Compound	Space group	Case	Theory	Result
Ga3PAs2	P3m1	uniaxial ε_[0001] = +1.5%, ε⊥ = 0	MS2	ΔE vs. the undeformed cell 2.474 meV atom⁻¹; uniaxial tensile stress (negative in compression) 2.339 GPa
SnInSb	P63mc	-1.2% uniaxial deformation along [0001]	DFT-HSE06	ΔE vs. the undeformed cell 0.684 meV atom⁻¹; uniaxial tensile stress (negative in compression) -0.551 GPa
CuPt-ordered In0.5Al0.5P	R3m	(0001) in-plane biaxial strain of -3%	PET-OMat-S+D3(BJ) (machine-learned potential)	ΔE vs. the undeformed cell 20.22 meV atom⁻¹; mean in-plane stress (negative in compression) -4.964 GPa
trigonal Se	-	+2% uniaxial deformation along [0001]	r2SCAN+D3(BJ)	ΔE vs. the undeformed cell 2.076 meV atom⁻¹; uniaxial tensile stress (negative in compression) 1.245 GPa